First-principles data

gaseous OsO3F2, name: difluorotrioxoosmium
functional: binary-encounter-Bethe (BEB) theory on Hartree-Fock orbitals with an ωB97M-V threshold
remark: not checked against measurements; its ionization threshold is unsure; Hartree-Fock's electronic state may differ from DFT's
total cross section for ionization by electron impact at 200 eV: 7.98 Å²
total cross section for ionization by electron impact at 500 eV: 5.30 Å²
total cross section for ionization by electron impact at 1000 eV: 3.38 Å²